Compound	Space group	Method	C33 [GPa]	C44 [GPa]	ν_VRH	Longitudinal sound velocity vl (polycrystalline) [km s⁻¹]	vt (polycrystal) [km s⁻¹]	Debye temperature ΘD from the average sound velocity [K]
Zr2IrCo3	R-3m	GGA-PBEsol	382.6	106.5	0.294	5.817	3.144	433.5